Au2CuTe4V [P-42m, No. 111] by PET-MAD-S 1.6 (machine-learned potential) -> shear modulus (Hill average) 15.83 GPa, Young's modulus (Hill average) 41.32 GPa, elastic constant C11 59.98 GPa, elastic constant C12 26.82 GPa, elastic constant C13 22.87 GPa, elastic constant C33 53.89 GPa
Ag2Ga3Ta [P4mm, No. 99] by SOGGA11 -> lowest optical phonon at the zone centre (negative if imaginary) 18.63 cm⁻¹
Au3Bi2CsK2 [R-3m, No. 166] by optPBE-vdW (remark: without LO-TO splitting) -> highest zone-center phonon frequency 148 cm⁻¹
HgMgP4Sn2 [I-4, No. 82], -1.6% [001] uniaxial strain by HSE06 -> lattice constant a 5.937 Å, lattice constant c 11.35 Å, density 4.867 g/cm³, mean distance to the nearest neighbour 2.523 Å, shortest distance from Hg to its first shell of neighbours 2.572 Å, longest distance from Hg to its first shell of neighbours 2.572 Å
Au4In3Zn [P4/mmm, No. 123] by rSCAN (remark: doubtful: it includes the strain energy of another functional's geometry) -> formation energy -0.12 eV per atom
InAl2P2Sb [Imm2] by rSCAN -> calculated band gap 0.56 eV
AlGaInP3 [P3m1, No. 156], biaxial ε_∥ = +1%, (0001) plane by PET-OMAD-S (machine-learned potential) -> mean lattice thermal conductivity at 300 K 29.64 W/(m K), lattice thermal conductivity across the c axis at 300 K 34.14 W/(m K), lattice thermal conductivity along the c axis at 300 K 20.63 W/(m K), mean lattice thermal conductivity at 300 K with a single isotope of each element 30.05 W/(m K)
H2PdRb2 [I4/mmm, No. 139] by HSE06 -> calculated band gap 1.76 eV